Crystal & Symmetry & Theory & Average of the 6 shortest interatomic distances from the Re site [Å] \\
\hline
NbReS₂Se₂ & No. 8 & PBE+D3(BJ) & 2.459 \\
tin rhenium selenide SnReSe₄ & No. 10 & rev-vdW-DF2 & 2.529 \\
SnReS₂Se₂ & No. 8 & rVV10 & 2.503 \\
ReMoS₂Se₂ & No. 6 & PBE+D3(BJ) & 2.463 \\
Re₄S₃Se₄Te & No. 6 & rev-vdW-DF2 & 2.531 \\